Calculated properties

Compound; Space group; System; Functional; Remark; Result
LaAuGaAl2; Imm2; -; DFT-r2SCAN; -; calculated energy band gap 0.00 eV
Ba3Sr2In4; P-3m1; -; DFT-PBEsol; -; electronic density of states near the Fermi level (within about 0.4 eV) 0.741 states/eV per atom
Cs2Lu2Bi2S; I4/mmm; -; r²SCAN+SOC; -; electronic density of states near the Fermi level (within about 0.4 eV) 0.198 states/eV per atom
ordered Ba0.5Ca0.5RhGe; P4mm; Sb-for-Ge substitution (Sb_Ge) (site 2 of 2), 1 in 8; AM05; doubtful: it includes the strain energy of another functional's geometry; substitutional energy 0.13 eV
InAu2Bi; Pmmn; neutral In vacancy (V_In), 32-atom cell, from the pure elements; DFT-r2SCAN; -; E_form 1.59 eV
C15 TiCr2; -; Sb-for-Cr substitution (Sb_Cr), 1 in 16; r²SCAN+rVV10; -; electronic density of states near the Fermi level (within about 0.4 eV) 0.731 states/eV per atom
Mg2MnNi3; P6_3/mmc; neutral Mn on the Ni site (Mn_Ni), 36-atom cell; DFT (LDA); -; "electronic density of states near the Fermi level (within about 0.4 eV) 0.686 states/eV per atom; near-E_F spin polarization 4.60 %; total magnetic moment per cell 25.91 μB; largest single-site spin moment (m_max) 3.352 μB"
Hf3N; R-3c; Ti-for-Hf substitution (Ti_Hf), 1 in 24; optB88-vdW; -; electronic density of states near the Fermi level (within about 0.4 eV) 0.676 states/eV per atom
Fr4AuBr3; Cmmm; neutral Au vacancy (V_Au), 32-atom cell, from the pure elements; DFT-PBEsol; -; E_form 0.36 eV
ZrOTe; P4/nmm; -; rVV10; -; reciprocal of the direction-averaged inverse hole effective mass 0.446 m_0
PdAuIn2; P4/mmm; Pt substituting for Pd, 1 in 8; DFT-PBEsol; -; substitutional energy 0.26 eV
Sr2PdGe2; C2/m; (010) surface plane, 8.8 Å film; DFT-HSE06; -; WF 2.90 eV
Cd6S5Te; C2; (100) surface plane, 12.6 Å film; DFT-PBEsol; -; ionization energy 5.70 eV
cubic Cs2NaAlF6; Fm-3m; (110) surface, 12.1 Å film; DFT-PBEsol; -; electron affinity 1.65 eV
Ti2Rh; I4/mmm; Nb-for-Ti substitution (Nb_Ti), 10% Nb; DFT-r2SCAN; -; "lattice parameter a 3.059 Å; c 9.851 Å; average distance from the dopant site to its 14 nearest neighbors 2.911 Å; change in average atomic volume 1.052 %"
RuNi2Cu; P4/mmm; (110) surface plane, 3.6 Å film; DFT-r2SCAN; -; electronic density of states near the Fermi level (within about 0.2 eV) 1.180 states/eV per atom
SnAsSe3; R3m; -; HSE06+D3(BJ); -; electronic density of states near the Fermi level (within about 0.2 eV) 0.402 states/eV per atom
fluorite UO2; -; -; OFR2; doubtful; "electronic density of states near the Fermi level (within about 0.4 eV) 1.488 states/eV per atom; near-E_F spin polarization 91.46 %"
Ca4AlSn3; C2/c; Na-for-Ca substitution (Na_Ca), 1 in 16; DFT-PBEsol; doubtful; substitutional energy 0.97 eV
BaMg2Sn2; P4/nmm; (100) surface plane, 9.7 Å film; r²SCAN+rVV10; -; calculated energy band gap 0.00 eV
Hf4SeS; P-6m2; P substituting for S, 1 in 4; DFT-r2SCAN; -; electronic density of states near the Fermi level (within about 0.4 eV) 0.325 states/eV per atom
Pt3Cu7; P-1; neutral Pt vacancy (next to 10 Cu and 2 Pt), 30-atom cell; DFT-PBEsol; -; electronic density of states near the Fermi level (within about 0.4 eV) 0.475 states/eV per atom
AgBO2; C2/c; -; N12; -; "average high-frequency dielectric constant 3.447; isotropically averaged refractive index n(λ → ∞) 1.857"
RbMgAgTe2; -; (100)-oriented film, about 9 Å thick, with S for the outermost Te; DFT-PBEsol; -; "mean nearest-neighbour distance 2.852 Å; vertical distance between the top and bottom atoms 9.204 Å; nearest-neighbour distance from a substitution site to the rest of the slab 2.450 Å"
Sr2Au4AgGa3; C222; neutral Ag on the Au site (Ag_Au) (site 1 of 3), 30-atom cell, from the pure elements; DFT-HSE06; doubtful: it includes the strain energy of another functional's geometry; E_form 0.55 eV
NbCoAl; I4mm; -; DFT-PBEsol; -; "electronic density of states near the Fermi level (within about 0.4 eV) 0.858 states/eV per atom; near-E_F spin polarization -0.82 %; largest single-site spin moment (m_max) 0.077 μB"
BaCuGa2; Cmcm; (001) surface plane, 7.1 Å film; EV93; -; electronic density of states near the Fermi level (within about 0.2 eV) 0.784 states/eV per atom
ordered Zr0.2Ti0.8; I4/m; -; DFT-PBEsol; -; "electronic density of states near the Fermi level (within about 0.2 eV) 1.455 states/eV per atom; Hill shear modulus 36.98 GPa; Young's modulus (Voigt–Reuss–Hill average) 99.67 GPa; single-crystal elastic constant C11 151.2 GPa; single-crystal elastic constant C12 78.15 GPa; single-crystal elastic constant C13 97.25 GPa"
HfMoAs; P-62m; (10-10) surface plane, 6.1 Å film; DFT-PBEsol; -; WF 4.13 eV
Co2Pt2Ni5; C2/m; -; EAM (force field); -; cell volume per atom 11.5 A^3/atom
LiNbOsSn; F-43m; (110) surface plane, 11.1 Å film; HISS; -; calculated energy band gap 0.00 eV
CoPtZn2; Fm-3m; Ga-for-Zn substitution (Ga_Zn), 1 in 16; DFT-r2SCAN; doubtful; substitutional energy -0.59 eV